Computed values

* TaVPd$_{6}$ in P4/mmm, #123: r²SCAN magnitude of m$_{s}$(V) with SOC 2.19 μB
* Ac$_{2}$CuO$_{4}$ in I4/mmm, #139: r²SCAN magnitude of m$_{s}$(Cu) with SOC 0.46 μB
* Hf$_{2}$Fe$_{3}$Pt in P6$_{3}$/mmc, #194: r²SCAN magnitude of m$_{s}$(Hf) with SOC 0.16 μB, magnitude of m$_{s}$(Fe) with SOC 2.62 μB
* Rb$_{3}$Np$_{2}$PuS$_{6}$ in C2/m, #12: r²SCAN+rVV10 magnitude of m$_{s}$(Np) with SOC 3.51 μB, magnitude of m$_{s}$(Pu) with SOC 4.61 μB, total spin moment M$_{spin}$ with spin–orbit coupling (SOC) 12.60 μB per formula unit
* Cs$_{5}$U$_{2}$S$_{4}$AtCl$_{8}$ in Immm, #71: r²SCAN+rVV10 magnitude of m$_{s}$(U) with SOC 1.76 μB
* Ba$_{3}$NpZr$_{2}$O$_{9}$ in P-3m1, #164: r²SCAN+U magnitude of m$_{s}$(Np) with SOC 2.44 μB
* Gd$_{5}$Sn$_{3}$ in P6$_{3}$/mcm, #193: r²SCAN magnitude of m$_{s}$(Sn) with SOC 0.16 μB, total spin moment M$_{spin}$ with spin–orbit coupling (SOC) 37.97 μB per formula unit
* CrCoPt$_{2}$ in P4/mmm, #123: r²SCAN magnitude of m$_{s}$(Cr) with SOC 3.16 μB, magnitude of m$_{s}$(Co) with SOC 2.01 μB, total spin moment M$_{spin}$ with spin–orbit coupling (SOC) 1.18 μB per formula unit